Simulation summary

| crystal | space group | system | functional | remark | surface energy per unit area [J m⁻²] |
|---|---|---|---|---|---|
| monoclinic Ag13Ga5 | Pm, no. 6 | (10-1)-oriented surface | r²SCAN | - | 0.89 |
| galena (PbS) | - | (100)-oriented surface | r2SCAN+rVV10 | - | 0.39 |
| Mg2In2Te5 | C2 | (40-3) surface | r2SCAN+rVV10 | - | 0.44 |
| tetragonal As2CuGe | I-42d, no. 122 | (110)-oriented surface | r²SCAN | - | 0.71 |
| CoSbS | P213 | (210) surface, no spin | r²SCAN | - | 1.02 |
| LaBiOSe2 | P4/nmm | (001) surface | r2SCAN+rVV10 | - | 0.28 |
| cubic Mn2S4Zn | Fd-3m, no. 227 | (100)-oriented surface | r²SCAN | - | 0.45 |
| rhombohedral Cd6InLi12 | R-3, no. 148 | (02-21)-oriented surface | r²SCAN | - | 0.66 |
| Ta2VC3 | C2/m | (131) surface | r²SCAN | - | 1.57 |
| orthorhombic AlMn4V3 | Pmmm, no. 47 | (100)-oriented surface | r²SCAN | - | 2.04 |
| orthorhombic Co6GeMn5 | Immm, no. 71 | (100)-oriented surface | r²SCAN | - | 2.32 |
| hexagonal CFO3RbSr | P-6m2, no. 187 | (21-30)-oriented surface | r²SCAN | - | 0.51 |
| triclinic BiO24Sr8Zr7 | P-1, no. 2 | (20-3)-oriented surface | r²SCAN | - | 1.14 |
| tetragonal Pd3Te | I-4, no. 82 | (231)-oriented surface | r²SCAN | - | 0.79 |
| BiInTe2 | R-3m | (0001) surface | r2SCAN+rVV10 | - | 0.35 |
| NiGeO3 | R-3 | (0001) surface | r2SCAN+U | - | 1.05 |
| tetragonal Ce2SSe | P4/mmm, no. 123 | (110)-oriented surface | r²SCAN | - | 0.62 |
| cubic Al2Co | Fd-3m, no. 227 | (331)-oriented surface, spin-restricted | r²SCAN | - | 1.98 |
| monoclinic AgGaMgTe3 | Cm, no. 8 | (100)-oriented surface | r2SCAN+rVV10 | may be polar | 0.47 |
| rhombohedral BrClK2 | R-3m, no. 166 | (10-14)-oriented surface | r²SCAN | - | 0.14 |
| α-MgH2 | P42/mnm | (210) surface | r²SCAN | - | 0.68 |
| rhombohedral AgSc2Zn16 | R3m, no. 160 | (0001)-oriented surface | r²SCAN | - | 1.11 |
| orthorhombic La2Ru | Pnma, no. 62 | (010)-oriented surface | r²SCAN | - | 0.78 |
| tetragonal Cr4Re | I4/m, no. 87 | (110)-oriented surface | r²SCAN | - | 2.83 |
| orthorhombic MgO4Se | Cmcm, no. 63 | (111)-oriented surface | r2SCAN+rVV10 | - | 0.79 |
| Ti3S | Cmcm | (023) surface | r²SCAN | - | 2.02 |
| tetragonal Ba2Gd2O5 | P4mm, no. 99 | (100)-oriented surface | r²SCAN | - | 0.72 |
| ScRh2Cd | Fm-3m | (110) surface | r²SCAN | - | 1.55 |
| Mg2CdWO6 | R3 | (10-17) surface | r²SCAN | - | 1.00 |
| kesterite-type Ag2GeS4Zn | - | (112)-oriented surface | r²SCAN | - | 0.53 |
| Y6RhAg5 | Cmmm | (100) surface | r²SCAN | - | 1.04 |
| orthorhombic B2NiSc | Pnma, no. 62 | (210)-oriented surface, spin-restricted | r²SCAN | - | 2.21 |